Relaxed structures from a DFT study of an As dangling bond (backed by one Al, one Ga and one In) near the interface of Al2O3 on As-terminated In0.5Ga0.5As(001)

They can include metastable forms and reference structures, such as a clean host or a free molecule. Learned potentials proposed many of the starting structures, and made any amorphous part.

A reaction's end (Al58As56Ga24H5In24O81S, net moment 1 μB), relaxed in r2SCAN under constraints:
249
Lattice="11.849 0 0 0 11.7451 0 -0.5169 -0.4714 31.2563" pbc="T T T"
As 3.569 3.607 0.119
As 7.9 2.01 0.268
As 8.193 7.719 0.264
As 1.964 1.689 0.372
As 10.637 4.78 0.414
As 0.708 6.399 0.474
As 3.622 9.672 0.696
As 9.667 9.67 0.657
In 5.867 8.664 1.474
Ga 2.637 5.299 1.737
Ga 8.477 11.701 1.738
In 11.741 2.818 1.761
In 5.68 2.967 1.756
Ga 2.982 11.696 1.817
Ga 9.05 5.923 1.906
In 11.801 8.566 1.886
H 5.397 5.602 2.098
As 4.506 6.678 2.772
As 10.113 1.256 3.133
As 7.477 4.357 3.172
As 7.275 10.103 3.244
As 1.46 10.233 3.234
As 4.324 1.341 3.338
As 1.419 4.096 3.464
As 10.215 7.289 3.533
Ga 8.796 2.801 4.6
Ga 2.863 8.724 4.682
In 11.667 11.583 4.736
Ga 2.892 2.719 4.826
In 5.835 5.666 4.813
Ga 8.724 8.755 4.788
In 5.818 11.575 4.835
In 11.764 5.7 4.896
As 1.454 1.281 6.226
As 7.444 1.375 6.169
As 10.07 4.23 6.216
As 1.53 7.247 6.218
As 7.351 7.258 6.221
As 4.207 4.235 6.266
As 4.16 10.156 6.256
As 10.094 10.172 6.261
Ga 8.754 -0.081 7.684
In 5.828 2.774 7.708
In 11.716 2.79 7.671
Ga 2.835 5.749 7.679
Ga 8.715 5.755 7.662
In 5.761 8.7 7.728
In 11.717 8.665 7.691
Ga 2.814 11.609 7.73
As 10.12 1.343 9.149
As 1.452 4.292 9.121
As 10.078 7.213 9.142
As 7.383 10.197 9.142
As 4.197 1.332 9.177
As 7.373 4.304 9.159
As 4.179 7.187 9.152
As 1.452 10.136 9.175
In -0.145 -0.124 10.624
Ga 2.825 2.837 10.587
Ga 8.766 2.832 10.577
In 5.745 5.739 10.648
In 11.659 5.715 10.597
Ga 2.809 8.632 10.609
Ga 8.729 8.72 10.61
In 5.803 -0.122 10.666
As 1.43 1.409 12.039
As 4.219 10.065 12.044
As 7.406 1.426 12.069
As 10.111 4.224 12.099
As 4.156 4.261 12.121
As 1.394 7.183 12.051
As 7.341 7.246 12.06
As 10.109 10.177 12.094
Ga 2.826 -0.141 13.342
Ga 8.692 5.731 13.447
Ga 8.796 0 13.524
Ga 2.697 5.693 13.531
In -0.132 2.805 13.647
In 5.83 2.858 13.603
In -0.157 8.668 13.552
In 5.785 8.655 13.649
As 4.168 1.263 14.817
As 1.453 10.271 14.849
As 9.998 7.162 14.912
As 7.447 10.294 14.927
As 4.027 7.138 14.973
As 7.346 4.446 15.087
As 10.154 1.36 15.182
As 1.414 4.269 15.179
Ga 2.869 8.881 16.308
In 5.652 -0.181 16.394
Ga 2.807 2.538 16.429
Ga 8.814 8.805 16.352
Ga 8.722 2.955 16.489
In 11.551 5.805 16.516
In -0.068 -0.216 16.647
In 5.537 5.736 16.605
As 0.782 7.991 17.534
As 6.604 7.992 17.515
H 8.438 0.351 17.746
As 2.147 0.598 17.796
As 7.334 1.391 17.773
As 4.587 3.526 17.769
As 4.695 9.625 17.887
As 10.672 9.482 17.967
As 9.986 4.529 18.245
H 1.112 7.704 18.984
Al 3.008 3.972 19.425
O 9.605 -0.233 19.729
O 1.402 4.682 19.72
Al -0.169 3.761 19.843
O 6.879 5.909 19.813
O -0.004 1.976 19.945
Al 6.921 7.862 19.904
Al 8.632 5.728 19.97
Al 1.582 1.09 20.078
Al 7.464 1.767 20.198
O 6.945 9.633 20.179
O 4.517 0.388 20.302
O 8.771 7.503 20.39
Al 10.408 1.058 20.485
O 9.14 2.343 20.515
O 3.814 5.189 20.543
Al 8.328 10.691 20.514
O 2.742 2.53 20.632
Al 5.618 10.841 20.584
O 6.099 2.824 20.697
Al 4.497 1.999 20.75
O 7.12 0.186 20.936
Al 5.472 5.765 20.861
Al 2.119 5.869 21.004
O 5.447 7.533 21.06
O 1.148 -0.078 21.28
O 2.621 7.55 21.356
O 0.367 6.425 21.541
O 11.138 3.884 21.566
O 8.742 4.98 21.601
Al 9.846 8.273 21.64
O -0.311 8.944 21.797
O 9.123 9.893 21.877
Al 9.334 3.341 22.002
Al 4.131 8.344 21.968
O 4.728 10.055 21.976
O 10.516 0.731 22.262
Al 1.066 7.896 22.319
O 6.238 5.154 22.389
Al 0.649 10.441 22.356
O 4.409 2.695 22.48
Al 6.177 3.356 22.45
O 1.966 4.807 22.472
O 7.793 2.574 22.629
Al 0.163 5.031 22.585
Al 2.71 3.251 22.737
Al 7.925 5.924 22.916
O 9.31 7.185 22.972
O 1.942 9.429 22.982
Al 9.742 10.87 23.217
Al 11.418 1.852 23.311
O 1.235 2.458 23.275
Al 4.787 11 23.535
O 5.885 0.769 23.714
O 10.096 2.998 23.657
O 4.091 7.726 23.67
O 11.421 10.723 23.83
O 8.483 0.068 24.003
Al 7.457 1.514 24.013
O 1.173 7.357 24.019
O 3.529 0.52 24.074
O 7.101 7.112 24.158
O 6.123 3.154 24.299
O 11.387 5.204 24.26
O 6.136 10.043 24.326
Al 4.624 1.955 24.411
O 8.299 4.875 24.391
Al 2.572 8.573 24.503
O 9.061 9.481 24.506
O 3.225 3.325 24.588
Al 8.808 7.759 24.592
Al 5.407 7.199 24.72
O 3.752 9.972 24.808
Al 9.945 4.284 24.883
Al 7.712 10.486 24.931
O -0.021 1.385 24.972
Al 6.673 4.613 25.122
Al 1.514 2.406 25.169
O 5.127 5.496 25.21
Al 0.74 6.14 25.232
Al -0.133 -0.283 25.41
Al 3.019 -0.294 25.639
O 7.868 1.658 25.828
Al 3.594 4.67 25.771
O 2.388 5.882 25.776
Al 5.329 9.857 25.939
O 9.543 7.027 25.951
O 1.341 10.787 26.048
O 2.47 1.317 26.206
O 4.937 1.971 26.236
O 0.912 3.675 26.186
O 5.388 8.11 26.242
O 2.203 8.445 26.259
O 9.835 3.454 26.439
O 10.335 0.06 26.51
Al 9.498 1.666 26.612
O 7.118 10.274 26.565
Al 6.531 2.314 26.801
O 6.785 4.081 26.774
O 0.268 6.738 26.84
O 4.425 11.113 26.82
Al 10.57 7.579 27.234
Al 2.141 6.952 27.342
O 11.165 9.274 27.303
O 3.473 3.861 27.394
Al 1.161 9.52 27.36
Al 3.485 2.051 27.47
O 3.862 6.451 27.798
Al 1.097 3.667 27.91
Al 5.197 7.58 27.957
Al 10.605 10.841 28.025
Al 7.673 10.014 28.235
Al 9.682 3.709 28.297
O 9.327 1.943 28.375
Al 6.723 4.81 28.385
O 6.579 6.557 28.413
O 8.402 8.462 28.359
O 6.829 2.037 28.486
O 1.807 2.11 28.489
O 1.678 5.325 28.607
O 1.821 8.386 28.643
O 0.37 11.159 28.601
Al 4.731 11.196 28.582
O 11.352 4.106 28.663
O 4.703 9.117 28.71
O 9.014 11.121 28.728
O 4.394 1.295 28.838
O 8.446 4.899 28.774
O 10.344 6.751 28.814
Al 3.632 4.988 28.877
O 6.514 11.16 28.981
Al 8.424 6.847 29.068
O 2.941 10.975 29.071
Al 7.937 0.804 29.222
O 5.35 4.082 29.234
Al 1.617 0.482 29.278
Al -0.066 5.738 29.297
Al 3.105 9.232 29.573
Al 5.527 2.335 29.74
H 9.541 9.421 30.473
S 3.987 6.256 30.706
H 2.738 6.724 30.879

A reaction's end (Al58As56Ga24H5In24O81S, net moment 1 μB), relaxed in HSE06:
249
Lattice="11.849 0 0 0 11.7451 0 -0.5169 -0.4714 31.2563" pbc="T T T"
As 3.557 3.892 -0.003
As 7.965 2.063 0.241
As 1.838 1.6 0.339
S 6.343 5.747 0.333
As 8.262 7.918 0.296
As 10.698 4.897 0.397
As 0.756 6.515 0.465
As 9.792 9.841 0.649
As 3.561 9.475 0.65
In 5.924 8.901 1.524
In 5.701 2.996 1.598
H 6.005 6.213 1.558
Ga 8.604 0.072 1.728
In 11.781 2.884 1.692
Ga 2.743 5.56 1.749
Ga 2.901 11.599 1.703
Ga 9.102 6.01 1.9
In -0.029 8.637 1.867
As 4.28 7.182 3.045
As 10.171 1.388 3.145
As 7.471 4.378 3.112
As 4.295 1.351 3.157
As 7.383 10.246 3.239
As 1.502 10.212 3.254
As 1.495 4.182 3.352
As 10.265 7.351 3.529
Ga 8.79 2.871 4.612
In 5.8 5.747 4.644
Ga 2.913 8.655 4.6
In 5.81 -0.062 4.741
Ga 2.925 2.754 4.716
In 11.701 11.636 4.693
In -0.034 5.709 4.827
Ga 8.748 8.786 4.785
As 7.443 1.411 6.143
As 7.357 7.249 6.149
As 4.216 10.148 6.138
As 1.497 1.324 6.16
As 4.259 4.262 6.164
As 10.12 4.275 6.187
As 1.558 7.259 6.17
As 10.133 10.219 6.224
Ga 8.767 -0.056 7.648
In -0.099 2.807 7.627
Ga 2.881 5.748 7.608
Ga 8.741 5.787 7.614
In -0.097 8.696 7.636
Ga 2.845 11.597 7.63
In 5.837 2.822 7.661
In 5.798 8.712 7.655
As 4.22 1.333 9.101
As 10.145 1.368 9.108
As 1.48 4.311 9.075
As 7.393 4.332 9.119
As 4.209 7.208 9.093
As 10.117 7.239 9.092
As 1.48 10.161 9.124
As 7.399 10.206 9.098
Ga 2.841 2.833 10.535
Ga 8.778 2.851 10.543
In -0.127 -0.11 10.579
In 5.816 -0.108 10.611
In -0.166 5.73 10.553
In 5.761 5.76 10.604
Ga 2.832 8.645 10.561
Ga 8.756 8.735 10.57
As 1.439 1.419 12.007
As 7.412 1.433 12.034
As 1.41 7.197 12.016
As 7.356 7.259 12.023
As 4.24 10.082 12.005
As 10.13 4.244 12.063
As 4.176 4.266 12.074
As 10.133 10.19 12.063
Ga 2.839 -0.13 13.312
Ga 8.698 5.738 13.42
Ga 8.803 0.004 13.496
Ga 2.712 5.696 13.495
In -0.144 8.673 13.524
In -0.128 2.815 13.613
In 5.832 2.858 13.57
In 5.796 8.664 13.61
As 4.17 1.274 14.806
As 1.466 10.276 14.824
As 4.047 7.146 14.945
As 10.01 7.167 14.89
As 7.444 10.295 14.905
As 7.342 4.445 15.064
As 10.161 1.37 15.155
As 1.411 4.28 15.154
Ga 8.819 8.809 16.327
Ga 2.875 8.882 16.287
In 5.653 -0.178 16.372
Ga 2.796 2.551 16.416
Ga 8.722 2.96 16.476
In 11.547 5.807 16.505
In -0.057 -0.208 16.608
In 5.535 5.736 16.586
As 0.771 8.004 17.501
As 6.6 7.992 17.51
H 8.442 0.353 17.736
As 2.144 0.6 17.793
As 7.332 1.387 17.756
As 4.574 3.528 17.771
As 10.678 9.5 17.928
As 4.709 9.624 17.867
As 9.984 4.521 18.242
H 1.105 7.727 18.952
Al 2.984 3.945 19.438
O 9.558 -0.256 19.744
O 1.38 4.648 19.742
O 6.855 5.895 19.823
Al -0.191 3.726 19.859
Al 6.891 7.837 19.909
O -0.037 1.937 19.963
Al 8.61 5.711 19.976
Al 1.541 1.035 20.089
Al 7.433 1.737 20.186
O 6.908 9.601 20.208
O 4.466 0.344 20.318
O 8.748 7.482 20.399
Al 10.364 1.031 20.499
O 9.102 2.322 20.517
Al 8.286 10.667 20.528
O 3.787 5.16 20.558
Al 5.572 10.803 20.592
O 2.715 2.498 20.671
O 6.065 2.786 20.7
Al 4.472 1.954 20.759
O 7.07 0.16 20.923
Al 5.445 5.738 20.866
Al 2.093 5.836 21.032
O 5.416 7.501 21.076
O 1.096 -0.143 21.284
O 2.593 7.515 21.402
O 11.11 3.853 21.577
O 8.71 4.952 21.602
O 0.352 6.382 21.577
Al 9.796 8.247 21.668
O -0.356 8.877 21.858
O 9.092 9.876 21.888
Al 9.298 3.312 22.006
Al 4.106 8.301 22.001
O 4.685 10.019 21.996
O 10.464 0.717 22.276
O 6.208 5.117 22.393
Al 1.038 7.835 22.389
Al 0.597 10.387 22.379
O 4.389 2.641 22.491
Al 6.149 3.318 22.452
O 1.945 4.754 22.482
O 7.758 2.533 22.637
Al 0.147 4.984 22.608
Al 2.677 3.185 22.687
Al 7.885 5.886 22.919
O 9.228 7.163 22.985
O 1.866 9.374 23.05
Al 9.688 10.842 23.241
Al 11.378 1.833 23.312
O 1.203 2.415 23.264
Al 4.744 10.956 23.56
O 10.062 2.979 23.655
O 4.063 7.699 23.705
O 5.849 0.723 23.752
O 11.367 10.723 23.842
O 8.424 0.026 24.026
Al 7.415 1.484 24.026
O 3.496 0.486 24.082
O 1.205 7.244 24.075
O 7.045 7.04 24.222
O 6.091 3.129 24.301
O 11.381 5.164 24.283
Al 4.589 1.923 24.412
O 8.274 4.84 24.379
O 6.071 9.978 24.353
O 8.99 9.44 24.519
O 3.183 3.297 24.572
Al 8.751 7.716 24.617
Al 2.533 8.52 24.558
Al 5.351 7.159 24.77
O 3.699 9.941 24.835
Al 9.919 4.267 24.875
Al 7.642 10.444 24.945
O -0.054 1.4 24.986
Al 1.49 2.408 25.148
Al 6.644 4.604 25.104
O 5.08 5.453 25.244
Al 0.786 6.013 25.311
Al -0.167 -0.272 25.411
Al 2.97 -0.312 25.642
O 7.822 1.647 25.832
Al 3.558 4.604 25.773
O 2.46 5.91 25.922
O 9.51 6.987 25.958
Al 5.256 9.816 25.971
O 1.298 10.77 26.027
O 0.931 3.745 26.139
O 2.424 1.31 26.195
O 4.888 1.983 26.238
O 5.269 8.057 26.302
O 2.168 8.431 26.319
O 9.806 3.435 26.426
O 10.293 0.058 26.497
Al 9.449 1.656 26.612
O 7.039 10.231 26.577
Al 6.487 2.329 26.791
O 6.777 4.089 26.76
O 4.373 11.109 26.829
O 0.251 6.691 26.867
Al 10.555 7.537 27.222
O 11.105 9.246 27.272
O 3.418 3.841 27.405
Al 1.09 9.527 27.363
Al 3.431 2.031 27.471
Al 2.095 6.955 27.463
Al 1.039 3.671 27.888
Al 5.145 7.585 28.039
Al 10.544 10.808 27.993
Al 7.616 10.018 28.244
Al 9.621 3.712 28.277
O 3.775 6.494 28.259
O 9.271 1.95 28.363
Al 6.696 4.843 28.359
O 6.545 6.583 28.447
O 8.356 8.481 28.375
O 6.778 2.04 28.473
O 1.734 2.103 28.459
O 0.328 11.12 28.532
O 11.292 4.093 28.629
O 1.605 5.291 28.642
Al 4.683 11.211 28.589
O 1.727 8.417 28.671
O 4.65 9.14 28.741
O 8.96 11.133 28.688
O 4.348 1.31 28.847
O 8.407 4.912 28.773
O 10.301 6.751 28.814
Al 3.514 4.832 28.967
O 6.464 11.173 28.985
Al 8.402 6.882 29.101
O 2.891 11 29.078
Al 7.894 0.812 29.205
O 5.316 4.101 29.174
Al 1.527 0.473 29.265
Al -0.144 5.709 29.331
Al 3.024 9.263 29.558
Al 5.493 2.361 29.724
H 9.719 9.631 30.49
H 4.551 5.479 31.147

A reaction's end (Al58As56Ga24H5In24O81S, net moment 1 μB), relaxed in HSE06:
249
Lattice="11.849 0 0 0 11.7451 0 -0.5169 -0.4714 31.2563" pbc="T T T"
H 3.672 6.997 0.141
As 7.937 2.066 0.241
As 8.336 7.835 0.161
As 1.064 0.736 0.268
As 3.753 4.097 0.283
As 10.609 4.741 0.364
As 0.631 6.387 0.49
As 9.779 9.768 0.629
As 3.663 9.346 0.747
In 6.07 8.638 1.488
In 11.734 2.674 1.569
Ga 8.541 0.011 1.738
Ga 2.75 11.459 1.691
In 5.688 2.974 1.775
Ga 9.02 5.965 1.802
In 11.755 8.542 1.901
Ga 2.393 5.38 1.988
H 6.127 7.051 2.269
As 4.133 1.288 3.119
As 10.038 1.38 3.143
As 7.384 4.457 3.105
As 7.284 10.2 3.199
As 3.742 6.993 3.318
As 1.366 10.145 3.314
As 1.194 3.942 3.469
As 10.127 7.279 3.504
Ga 8.635 2.837 4.597
In 5.668 5.759 4.635
In 5.655 11.599 4.686
In 11.545 11.614 4.683
Ga 2.812 2.667 4.762
Ga 2.615 8.644 4.784
Ga 8.639 8.768 4.754
In 11.61 5.637 4.863
As 7.283 1.345 6.109
As 7.242 7.236 6.14
As 1.376 1.242 6.189
As 4.147 4.22 6.165
As 9.946 4.197 6.227
As 4.091 10.098 6.17
As 10.018 10.17 6.23
As 1.342 7.15 6.275
Ga 8.639 -0.097 7.627
In 11.637 2.753 7.636
Ga 2.765 5.676 7.644
Ga 8.592 5.742 7.626
In 5.718 2.764 7.659
In 5.688 8.671 7.675
In 11.586 8.656 7.703
Ga 2.733 11.542 7.667
As 4.111 1.288 9.119
As 10.029 1.313 9.105
As 1.367 4.247 9.099
As 7.267 4.277 9.13
As 4.102 7.157 9.103
As 9.967 7.182 9.128
As 7.293 10.169 9.106
As 1.369 10.104 9.15
Ga 8.686 2.812 10.542
In 5.724 -0.141 10.625
In 11.622 -0.143 10.588
Ga 2.745 2.786 10.557
In 5.661 5.722 10.619
In 11.585 5.696 10.564
Ga 2.738 8.599 10.579
Ga 8.639 8.701 10.596
As 1.352 1.372 12.022
As 7.333 1.397 12.04
As 1.325 7.152 12.03
As 7.257 7.218 12.044
As 4.156 10.041 12.013
As 4.091 4.223 12.089
As 10.047 4.198 12.068
As 10.044 10.151 12.071
Ga 2.77 -0.164 13.325
Ga 8.63 5.705 13.421
Ga 8.734 -0.023 13.503
Ga 2.643 5.661 13.51
In -0.214 8.65 13.53
In -0.193 2.789 13.623
In 5.773 2.834 13.579
In 5.716 8.64 13.63
As 4.121 1.243 14.808
As 1.402 10.243 14.836
As 9.947 7.136 14.886
As 7.378 10.273 14.911
As 3.979 7.113 14.961
As 7.295 4.416 15.073
As 10.11 1.337 15.162
As 1.358 4.246 15.163
Ga 8.759 8.781 16.318
Ga 2.828 8.864 16.301
In 5.603 -0.195 16.393
Ga 2.764 2.525 16.424
Ga 8.689 2.933 16.481
In 11.508 5.797 16.493
In -0.1 -0.227 16.627
In 5.5 5.721 16.588
As 0.717 7.989 17.509
As 6.557 7.978 17.512
H 8.424 0.322 17.733
As 2.125 0.568 17.784
As 7.317 1.36 17.776
As 4.571 3.503 17.754
As 10.617 9.477 17.92
As 4.663 9.602 17.878
As 9.995 4.514 18.253
H 1.029 7.688 18.96
Al 3.033 3.975 19.443
O 9.631 -0.198 19.738
O 1.435 4.69 19.75
O 6.906 5.925 19.825
Al -0.139 3.776 19.863
Al 6.941 7.872 19.901
O 0.025 1.993 19.959
Al 8.657 5.738 19.979
Al 1.597 1.083 20.076
Al 7.497 1.766 20.199
O 6.974 9.648 20.168
O 4.562 0.387 20.301
O 8.798 7.514 20.393
Al 10.432 1.087 20.499
O 9.162 2.367 20.523
Al 8.365 10.7 20.505
O 2.777 2.52 20.644
O 3.853 5.192 20.55
Al 5.662 10.854 20.61
Al 4.534 1.997 20.749
O 6.134 2.823 20.705
Al 5.505 5.778 20.875
O 7.16 0.19 20.953
Al 2.165 5.867 21.037
O 5.482 7.545 21.081
O 1.158 -0.088 21.276
O 2.666 7.547 21.392
O 11.179 3.892 21.59
O 8.773 4.988 21.607
O 0.426 6.411 21.594
Al 9.871 8.277 21.648
O -0.276 8.919 21.826
O 9.169 9.907 21.866
Al 9.369 3.354 22.017
Al 4.17 8.354 21.995
O 4.769 10.068 21.997
O 10.536 0.776 22.277
O 6.272 5.158 22.4
Al 1.112 7.883 22.366
Al 0.679 10.429 22.354
O 4.45 2.687 22.485
Al 6.213 3.357 22.457
O 2.029 4.793 22.494
O 7.83 2.583 22.644
Al 0.229 5.009 22.624
Al 2.755 3.23 22.741
Al 7.957 5.924 22.923
O 9.32 7.191 22.971
O 1.972 9.43 23.001
Al 9.775 10.887 23.206
Al 11.452 1.883 23.326
O 1.277 2.465 23.298
Al 4.833 11.011 23.557
O 5.932 0.777 23.738
O 10.137 3.033 23.673
O 4.138 7.75 23.699
O 11.447 10.752 23.809
O 8.513 0.056 24.004
Al 7.51 1.513 24.014
O 3.58 0.539 24.098
O 1.251 7.351 24.069
O 7.135 7.093 24.211
O 6.152 3.175 24.308
O -0.366 5.192 24.31
O 6.172 10.042 24.342
Al 4.676 1.963 24.429
O 8.344 4.884 24.395
Al 2.616 8.604 24.53
O 9.09 9.468 24.506
O 3.27 3.32 24.601
Al 8.858 7.746 24.605
Al 5.437 7.211 24.756
O 3.808 9.997 24.822
Al 9.994 4.319 24.903
Al 7.751 10.476 24.931
O 0.019 1.416 24.989
Al 6.709 4.643 25.115
Al 1.571 2.408 25.199
O 5.153 5.509 25.245
Al 0.833 6.136 25.293
Al -0.084 -0.263 25.387
Al 3.065 -0.277 25.653
O 7.941 1.691 25.805
Al 3.63 4.645 25.787
O 2.489 5.917 25.873
O 9.662 6.999 25.917
O 1.399 10.772 25.938
Al 5.365 9.877 25.959
O 4.988 1.972 26.25
O 1.031 3.679 26.247
O 2.516 1.321 26.255
O 5.403 8.128 26.279
O 2.269 8.48 26.286
O 10.386 0.074 26.489
O 9.901 3.476 26.45
Al 9.566 1.69 26.606
O 7.153 10.29 26.566
Al 6.595 2.338 26.766
O 6.831 4.104 26.763
O 0.359 6.737 26.903
O 4.44 11.097 26.875
Al 10.636 7.585 27.231
O 11.213 9.276 27.265
O 3.556 3.871 27.425
Al 2.207 7.03 27.395
Al 1.201 9.585 27.35
Al 3.549 2.045 27.517
Al 1.176 3.644 27.978
O 3.884 6.548 28.036
Al 5.264 7.631 27.998
Al 10.693 10.848 27.988
Al 7.759 10.018 28.215
Al 9.746 3.72 28.316
O 8.49 8.458 28.267
O 9.421 1.946 28.374
O 6.939 2.015 28.427
Al 6.785 4.841 28.37
O 6.621 6.581 28.426
O 0.534 11.131 28.396
O 1.906 2.104 28.59
Al 4.801 11.196 28.636
O -0.43 4.109 28.669
O 8.506 4.928 28.737
O 1.765 5.279 28.71
O 1.862 8.454 28.651
O 9.104 11.12 28.703
O 10.415 6.758 28.806
O 4.757 9.136 28.789
O 4.495 1.31 28.867
Al 3.674 4.986 28.897
Al 8.515 6.873 29.049
O 6.603 11.148 28.991
Al 8.038 0.801 29.207
O 5.438 4.061 29.221
O 3.047 11.012 29.242
Al -0.007 5.738 29.304
Al 1.635 0.455 29.362
Al 3.135 9.251 29.629
Al 5.69 2.321 29.695
H 9.742 9.576 30.489
S 4.187 5.697 31.041
